Calculated properties

InGaSeTe (space group P-3m1, #164) was studied in r²SCAN+D3(BJ), where its volume per atom equals 30 Å^3/atom.